Simulation summary

Crystal; Space group; Case; Functional; Remark; Result
AuIn2; Fm-3m; +5.4% shear strain between [001] and [110]; DFT-LDA; doubtful: the k-mesh, or the interpolation on it, may be too coarse; "density of states within about 0.2 eV of the Fermi level 0.350 states/eV per atom; mean Fermi velocity 11.20 10⁵ m/s"
beta-tridymite silica; -; +3.6% shear strain between [1-100] and [0001]; HSE; -; "mean distance to the nearest neighbour 1.600 Å; shortest distance from Si to its first shell of neighbours 1.596 Å; longest distance from Si to its first shell of neighbours 1.608 Å"
Au5FeMnPt; Pmm2, #25; -; r²SCAN; -; lowest optical phonon at the zone centre (negative if imaginary) 33.83 cm⁻¹
gadolinium vanadate; I4_1/amd, #141; -1.6% uniaxial strain along [001]; r²SCAN; -; theoretical band gap 3.3 eV
Ba2LaO6Sb; R-3, #148; -1.5% biaxial strain in the (0001) plane; GGA-PBEsol; -; strain normal to the (0001) plane 1.765 %
Nb2VW3; P4/mmm, #123; -; GGA-PBEsol; -; "elastic constant C33 404.9 GPa; elastic constant C44 56.24 GPa; Poisson's ratio (Hill average) 0.362; longitudinal speed of sound in a polycrystal 5.059 km/s; transverse speed of sound in a polycrystal 2.350 km/s; elastic Debye temperature 314.5 K"
manganese mononitride; I4/mmm, #139; +2% biaxial strain in the (100) plane; DFT-LDA; -; net magnetic moment 0.0 μB/atom
B3La2V2; C2/m, #12; -; PET-OMat-S (machine-learned potential); without LO-TO splitting; highest zone-center phonon frequency 688 cm-1
Br7Nb3Te; P3m1, #156; -; RS-DDH; -; theoretical band gap 1.6 eV
Hf2S3Se; Cm; -; r2SCAN+D3(BJ); -; mean electron effective mass 0.83 m_e
BaCuLa2; R-3m, #166; -; r²SCAN; -; theoretical band gap 0.0 eV
indium(I) selenide; Pnnm, #58; at 2 GPa; GGA-PBEsol; -; volume 26 Å³/atom
Ba2CuPd3Zn4; C222, #21; -1% uniaxial strain along [100]; r²SCAN; -; "longest distance from Pd to its first shell of neighbours 2.574 Å; mean transverse strain 0.386 %"
CS2Sc4Se; P-1, #2; +1.2% biaxial strain in the (001) plane; PET-OMat-S (machine-learned potential); -; "energy relative to the unstrained cell 2.986 meV/atom; mean in-plane stress, positive in tension 2.246 GPa"
Ru8Ag; I4/mmm; -; r²SCAN; -; theoretical band gap 0.0 eV
AuSi6F5; Cmcm; -; r2SCAN+D3(BJ); -; median energy of the optical transitions 1.617 eV
HgS5SeZn5; P3m1, #156; -1.6% uniaxial strain along [0001]; GGA-PBEsol; -; volume 21 Å³/atom
NbCoSn; P-62m; -; r²SCAN; -; density of states within about 0.2 eV of the Fermi level 0.749 states/eV per atom
trigonal selenium; -; -; vdW-DF2; -; lowest optical phonon at the zone centre (negative if imaginary) 96.17 cm⁻¹
ordered Mg0.5Zn1.5SnO3; P4mm, #99; -; r2SCAN+D3(BJ); -; "lattice constant a 3.886 Å; lattice constant c 12.27 Å; density 4.962 g/cm³; mean distance to the nearest neighbour 2.030 Å"
Fe2V; Fd-3m, #227; -; RPA@PBEsol; doubtful: it includes the strain energy of another functional's geometry; formation energy 0.1 eV/atom
SO2; P42/mnm; -; rev-vdW-DF2; -; "density of states within about 0.2 eV of the Fermi level 0.102 states/eV per atom; shear modulus (Hill average) 45.33 GPa; Young's modulus (Hill average) 122.7 GPa; energy relative to the Aea2 structure 1009 meV/atom; Poisson's ratio (Hill average) 0.353; longitudinal speed of sound in a polycrystal 7.662 km/s"
Mo2S4Ta; C2/m, #12; on the lattice of VMo2S4; r²SCAN; -; theoretical band gap 0.0 eV
AlO6ScZn3; R3m, #160; -; M08-SO; -; theoretical smallest direct gap 6.584 eV